Hf16Zr7Ge8MoO64 (P-42m)
functional: DFT (r2SCAN)
density: 8.30 g/cm³
energy above competing phases: 27 meV/atom
cohesive energy: 6.97 eV/atom

KNaAl2Te2S2 (P42_12)
functional: r2SCAN+rVV10
density: 3.45 g/cm³
energy above competing phases: 68 meV/atom
cohesive energy: 3.71 eV/atom

BiSnNb2S4 (P-3m1)
functional: r2SCAN+rVV10
density: 6.26 g/cm³
energy above competing phases: 50 meV/atom
cohesive energy: 4.93 eV/atom
states at Fermi level: 0.39 per eV per atom

Hf3Os2Sb2 (I4/mmm)
functional: DFT (r2SCAN)
density: 12.66 g/cm³
energy above competing phases: 125 meV/atom
cohesive energy: 6.29 eV/atom
states at Fermi level: 0.31 per eV per atom

TmSb (Fm-3m)
functional: r2SCAN+rVV10
density: 8.58 g/cm³
energy above competing phases: -300 meV/atom
states at Fermi level: 0.11 per eV per atom

V21C20H (C2/m)
functional: DFT (r2SCAN)
density: 5.83 g/cm³
cohesive energy: 6.57 eV/atom
states at Fermi level: 0.529 per eV per atom

Tl4ZrS4 (P-42_1c)
functional: DFT (r2SCAN)
density: 6.01 g/cm³
energy above competing phases: 83 meV/atom
cohesive energy: 3.74 eV/atom

ZrSiBi (I4/mmm)
functional: r2SCAN+rVV10
density: 8.48 g/cm³
energy above competing phases: 211 meV/atom
cohesive energy: 4.91 eV/atom
states at Fermi level: 0.40 per eV per atom